First-principles data

Compound & Space group & System & Theory & Remark & Result & experiment \\
\hline
ZnInGaO4 & R3m & Fe on Zn's site, ordered model, charge +2, 4 unpaired electrons, no free-carrier scattering, averaged over directions & PBEsol (partly with r²SCAN force constants) + T-matrix and Boltzmann transport & the same calculation in r2SCAN missed its lab check on dopants that give free carriers; the defect's scattering is probably a little low; leaves out scattering by the defect's spin or reorientation; the real, disordered material conducts heat much less well & lattice thermal conductivity κ_L (300 K, 1e17 defects/cm³) 23.2 W/mK; k_L (300 K, defect conc. 1e18 cm⁻³) 23.1 W/mK; k_L (300 K, defect conc. 1e19 cm⁻³) 22.5 W/mK; lattice thermal conductivity κ_L (300 K, 1e20 defects/cm³) 19.0 W/mK; lattice thermal conductivity κ_L (300 K, 1e21 defects/cm³) 11.3 W/mK & - \\
diamond cubic Si & Fd-3m & interstitial Ta, in its lowest form at each charge & HSE06 & the spin is unsure & ε(1+/0) − E_v 0.62 eV; rate of change with pressure of E_T − E_V for the (+1/0) level -16 meV/GPa; pressure coefficient of the energy separation from the (+1/0) level up to the CBM -2 meV/GPa & Si (Fd-3m): defect level below the conduction band = 0.58 eV (for Ta, donor, probably interstitial) \\
hexagonal Ru (ruthenium metal) & P63/mmc & self-supporting film (orientation (10-10), thickness 0.94 nm), 8 atomic planes, top and bottom Ru-terminated and truncated 0.78 Å above the next plane, [1-210] transport at 300 K & PBEsol on rescaled r²SCAN geometries & not checked against measurements; functionals differ widely on its moments & width-normalized ballistic conductance 16.5 G₀/nm; Sharvin conductance per unit cross section G_Sh/A 1.37 ×10¹⁵ S/m²; ballistic conductance per unit area relative to bulk 0.929; conductivity relative to bulk at the same constant relaxation time 0.672 & - \\
(010)-oriented monoclinic HfO2 between two (001)-oriented TiN electrodes & - & Ti atom (bonded to 5 N at 1.99 to 2.14 Å and 1 F at 2.16 Å; bonded to the added F; in the electrode's outer plane) at interstitial F (2.0 Å into the monoclinic HfO2(010) from the electrode's outer plane) in a stack & LAK ΔSCF on r²SCAN geometries & atoms' shifts narrowly missed their lab check; one small model of the interface; the stack has a lower, rebuilt form; includes a wider rearrangement of the stack; atoms move off their sites & Ti 2p core-level shift relative to the same atom in the defect-free structure -0.07 eV & - \\
unimolecular gas-phase decomposition of Zr(OH)2 to Zr(OH) + OH & - & - & r²SCAN-D4//ωB97X-D3(BJ) & not checked against measurements; a ground state's spin is unsure & 0 K bond dissociation energy 5.53 eV & - \\
Y–Lu pair (neutral atoms, isolated) & - & lowest electronic state found, classical scattering, repulsive part of the potential, vs. center-of-mass energy & scalar-relativistic LDA & not checked against measurements & momentum-transfer cross section at 100 eV 4.91 Å²; momentum-transfer cross section at 300 eV 3.17 Å²; momentum-transfer cross section at 1000 eV 1.81 Å²; momentum-transfer cross section at 3000 eV 1.01 Å² & - \\
S substituting for Al at the Σ3 (112)[1-10] symmetric tilt grain boundary in CsCl-type RhAl & - & most stable site, one solute atom per 0.87 nm² & r2SCAN & - & d_min(S-Rh) at the S solute 2.31 angstrom; d_min(S-Al) at the S solute 2.49 angstrom; atoms-in-molecules (AIM) charge of the S solute atom -0.76 e; Voronoi volume of the S solute 14.0 Å3 & - \\
Al_Zn + H near the interface of amorphous HfO2 on amorphous InGaZn4O7 & - & 6.8 Å into the a-InGaZn4O7 from interface 1 & r2SCAN & one site in one model; not checked against measurements & binding energy of H relative to a free H atom (positive if bound), Fermi level at the VBM of amorphous InGaZn4O7 3.86 eV; H binding energy with E_F at midgap of a-InGaZn4O7 (free-atom reference, positive = bound) 3.20 eV; energy gain on capture of a free H atom (positive if bound), Fermi level at the a-InGaZn4O7 conduction band minimum 2.54 eV & - \\
sinoite (disilicon dinitride oxide) & - & hydrogen in an interstitial position paired with a nitrogen vacancy (H_i–V_N), charge -1, spin 1/2, about C1 symmetry, nucleus: O with 2 Si at 1.62 to 1.66 Å, 1.66 Å from the atom with the most spin & HSE06 & this charge is never the stable one & l = 1 component of the spin population in the atom's PAW sphere 0.011 electrons & - \\
amorphous 2:3:1 indium-gallium-zinc oxide & - & metal with a share of the trapped electrons at an O vacancy (charge 0) & r2SCAN & such values missed their lab check, which had only other elements; a learned potential made the glass; some sites may ionize in a larger cell & average absolute ¹¹⁵In quadrupole coupling constant C_Q over 5 sites occupied by In 251 MHz; minimum magnitude of the ¹¹⁵In quadrupolar coupling constant C_Q over 5 In sites 98 MHz; largest absolute ¹¹⁵In quadrupole coupling constant C_Q among 5 sites where the atom is In 339 MHz; 1σ spread in the magnitude of C_Q(¹¹⁵In) across 5 In sites 91 MHz & - \\
CH4 adsorbed on Rh(111) with a precoverage of 7.9 CH3 nm⁻² & - & A = 1.01 nm² & r²SCAN+rVV10//rev-vdW-DF2 & the same calculation in rev-vdW-DF2 missed its lab check on clean surfaces; the search may have missed a lower arrangement of the layer; the slab's lower magnetic state isn't used & chemisorption or physisorption energy (negative if bound) -0.13 eV; ΔE_ads relative to the clean surface (positive = weaker adsorption) 0.08 eV & - \\
F-transfer step from adsorbed SiHF to the Mo(111) surface, SiHF* → SiH* + F* & - & - & harmonic transition-state theory on r²SCAN+rVV10//rev-vdW-DF2 & the same calculation in rev-vdW-DF2 missed its lab check on barriers & log₁₀ of the forward rate constant k_f (s⁻¹) at 200 °C 10.3; log₁₀ of the forward rate constant k_f (s⁻¹) at 300 °C 10.7; log₁₀ of the forward rate constant k_f (s⁻¹) at 400 °C 11.1; 300 °C reverse rate constant per site at unit coverages, log10(k/s⁻¹) 7.4 & - \\
addition reaction Ta((CH3)3CN)(N(CH3)2)3(g) + NH3(g) → Ta((CH3)3CNH)(N(CH3)2)3(NH2)(g) & - & - & PBE0-D3(BJ)//ωB97X-D3(BJ) & not checked against measurements & Δ_rH(298 K) -40.6 kJ/mol & - \\
Al substituting for Hf at the 180° domain wall on (010) in ferroelectric orthorhombic (Pca2_1) HfO2 & - & with the tetragonal pattern reversed and the polar layers in register, which is locally Pbca, at +1% biaxial strain across the polar axis, charge -1, defect at (0, 0, 0) of the non-polar parent's cell, one defect per 53 Å² of wall & r²SCAN on r²SCAN+rVV10 geometries & not checked against measurements; uncorrected for its images' field, which can attract the wall & defect–domain-wall binding energy (positive = attractive) 0.001 eV; energy difference between the two domains (absolute value) 0.000 eV & - \\
the reaction C2H4* + O* → CH2CH* + OH* on Cu(111) & - & - & harmonic transition-state theory on optB88-vdW//rev-vdW-DF2 & the same calculation in rev-vdW-DF2 missed its lab check on barriers & log10 k_fwd (s⁻¹ per site, unit coverages) at 200 °C 2.6; log10 k_fwd (s⁻¹ per site, unit coverages) at 300 °C 4.3; log10 k_fwd (s⁻¹ per site, unit coverages) at 400 °C 5.5; 300 °C reverse rate constant per site at unit coverages, log10(k/s⁻¹) 5.8 & - \\
product complex of the gas-phase reaction Si(CH3)3(NHSi(CH3)3) + Si(NH2)(OSiH3)3 → Si(CH3)3(NHSi(OSiH3)3) + Si(CH3)3(NH2) & - & singlet; second reactant: a molecular model of an amino group on oxide; surface modeled: silicon oxynitride & PW6B95-D3(BJ)//ωB97X-D3(BJ) & not checked against measurements & H(298 K) − ΣH(free reactants, 298 K) -42.7 kJ/mol & - \\
wurtzite AlN & P63mc & Ce on Al's site & DD-RSH-CAM & not checked against measurements & free-to-bound emission linewidth at 300 K (hole capture in charge state 0) 0.67 eV & - \\
AlF2I(ads) on IrAl(110) with Al/Ir termination & - & - & optB88-vdW//rev-vdW-DF2 & the same calculation in rev-vdW-DF2 missed its lab check; a pose with a barely broken bond is lower; some starts fell apart, so it may be short-lived & chemisorption or physisorption energy (negative if bound) -2.63 eV; formation energy (reference phases: Al(s), HF(g), HI(g), H2(g)) -6.32 eV & - \\
bare W(110) slab & - & H2 adsorbed on a full inhibitor layer of aniline (bound by aniline → C6H6N* + ½ H2; 2.0 per nm²), supercell area of 1.48 nm² & r²SCAN+rVV10 & this method missed its lab check on layers' densities and losses; includes a rearrangement of the surface; the adsorbed molecule has a nearly broken bond & energy change on adsorption of the intact molecule (negative if bound) -0.42 eV & - \\
diamond (carbon) & - & substitutional cerium impurity (Ce_C) & G0W0@r²SCAN + r²SCAN relaxation energies & not converged with the cell's size; less sure for a partly filled d or f shell; an unsure finite-size correction; the host's gap may be too narrow; not checked against measurements & ε(2+/1+) − E_v 1.09 eV & - \\
the gas-phase dissociative electron attachment e⁻ + GeBr2 → GeBr + Br⁻ & - & - & B2GP-PLYP-D3(BJ)//ωB97X-D3(BJ) & not checked against measurements & thermochemical onset at 0 K 0.20 eV & - \\
OH-terminated amorphous SiO2 (4.1 OH nm⁻²) & - & reaction O-[C4H12NSi]* + HfCp2Cl2 → O-Hf(C5H5)2Cl* + [C4H12NSi]Cl (HfCp2Cl2 = dichlorobis(cyclopentadienyl)hafnium) at a full inhibitor layer of bis(dimethylamino)dimethylsilane (bound by SiMe2(NMe2)2 + H* → SiC4H12N* + C2H7N; 2.1 per nm²), 1.45 nm² surface unit cell, gas-phase pressure of 10 Pa & transition-state theory on r²SCAN+rVV10 & not checked against measurements; a higher saddle may lie on the way; one patch of a glass that a learned potential made; the slab has a lower form; with estimated vibrations & base-10 logarithm of the Arrhenius A factor for reaction from the adsorbed precursor state in s⁻¹ at 250 °C 10.6; log10 of the first-order rate constant for reaction of the adsorbed species, in s⁻¹, at 250 °C -19.9 & - \\
gas-phase reaction CF3C(O)CCOH → OHCCCO + CF3 & - & - & r²SCAN-D4//PBE0-D3(BJ) & not checked against measurements & Δ_rH(298 K) 249.8 kJ/mol & - \\
CCHCHCHCCC(ads) on CoAl(110) with Al/Co termination & - & - & rev-vdW-DF2 & - & shortest C–Co bond length between adsorbate and surface 1.83 angstrom; shortest C–Al bond length between adsorbate and surface 2.05 angstrom; maximum C–C bond distance in the adsorbate 1.45 angstrom & - \\
bare W(110) versus amorphous Si3N4 with 4.3 NH2 and 4.3 NH per nm² & - & initial uptake of Si2Cl6 after the inhibitor aniline (100 Pa; a layer with a one-molecule gap in each cell wherever it stays), precursor at 10 Pa & transition-state theory on rev-vdW-DF2//r²SCAN+rVV10 (no better than guessing on published processes) & this method missed its lab check on sticking probabilities; first steps on ideal surfaces, not a film's selectivity; one patch of a glass that a learned potential made; the slab has a lower form; this approach missed its lab check on selectivity; uptake on W(110) may be too high & base-10 logarithm of the uptake rate on W(110) relative to Si3N4 at 250 °C 2.5; base-10 logarithm of the uptake rate on W(110) relative to Si3N4 at 400 °C 3.4; base-10 logarithm of the uptake rate on W(110) relative to Si3N4 at 550 °C 3.9 & - \\
cubic GaAs (gallium(III) arsenide) & F-43m & [211] tensile deformation with full transverse and shear relaxation & r2SCAN & - & transverse strain ε_⊥ orthogonal to [01-1] and the load under an applied tensile strain of 1% -0.1 %; transverse strain ε_⊥ orthogonal to [01-1] and the load under an applied tensile strain of 2.5% -0.4 %; transverse strain ε_⊥ orthogonal to [01-1] and the load under an applied tensile strain of 5% -0.8 %; transverse strain ε_⊥ orthogonal to [01-1] and the load under an applied tensile strain of 7.5% -1.2 %; transverse strain ε_⊥ orthogonal to [01-1] and the load under an applied tensile strain of 10% -1.7 %; transverse strain ε_⊥ orthogonal to [01-1] and the load under an applied tensile strain of 12.5% -2.0 % & - \\
adsorbed MoO2I on silicon-terminated MoSi2(10-11) (hexagonal polymorph) & - & - & rev-vdW-DF2 & - & shortest Mo–Si bond length between adsorbate and surface 2.46 angstrom; shortest Mo(adsorbate)–Mo(surface) bond length 2.79 angstrom; shortest O–Si bond length between adsorbate and surface 1.68 angstrom; shortest O–Mo bond length between adsorbate and surface 2.18 angstrom; Mo–I bond length in the adsorbate 2.64 angstrom; longest Mo-O bond length in the adsorbate 1.99 angstrom & - \\
reaction Si3H8* + Br* → SiH3SiH2SiH2* + HBr* on Si-terminated ZrSi2(021) (axes c < a < b) & - & - & rev-vdW-DF2 & this method missed its lab check; a pose with a barely broken bond is lower & reaction barrier referenced to the separately adsorbed reactants 1.79 eV & - \\
Si(NH2)2F-NHSiH3 + N(CH3)4⁺/OH⁻ reaction in water (Si–N cleavage, silicon nitride cluster model) & - & associative mechanism, 3 additional explicit waters, preformed etchant complex at 1 mol/L & ωB97M-V/SMD//B3LYP-D4 & this method missed its lab check; the change with temperature is unreliable; probably overstates the barrier, as another protonated group would leave first; ωB97M-V's Si-N barriers are far below those from measured etch rates & overall free-energy barrier ΔG‡ (80 °C, largest climb from the reactants or any earlier minimum, even an off-pathway one) 53.0 kJ/mol; log10 of the reaction rate per bond in 1/s from the Eyring equation at 80 °C with the preassociated etchant complex at 1 M 5.0 & - \\
gaseous CH3NC(CH3)CHC(CH3)N & - & - & ωB97M-V//ωB97X-D3(BJ) & not checked against measurements & adiabatic ionization energy (rearranged cation) 5.41 eV & - \\
atomic H adsorbed on amorphous HfO2 with 6.7 F per nm² & - & areal density of adsorbates: 0.84 nm⁻² & r²SCAN+rVV10 & one small patch, and a learned potential made the glass; the surface is metastable, as it has a lower form & shortest bond from adsorbate H to surface O 0.96 angstrom & - \\
planar-constrained hexagonal h-AlN with 16.7% of the cations replaced by Dy & - & no applied stress, one SQS realization with cell contents Al40Dy8N48 & HSE06 on r²SCAN+rVV10 geometries & this method missed its lab check; 4f levels left out & calculated energy gap (counting any defect levels) 3.1 eV & - \\